Computed values

compound	method	d(ad–Co), shortest, most stable site [angstrom]	had at the global-minimum site (zero at the clean surface's outermost atom) [angstrom]	Bader charge at the most stable site [e]	magnitude of the adatom's Hirshfeld magnetic moment (spin only) at the lowest-energy site [μB]	energy cost of moving from the fcc to the hcp hollow [eV]
Ni/Co(0001) (single adatom, 1.5% biaxial tensile strain)	RPBE	2.32	1.76	-0.06	0.96	-0.115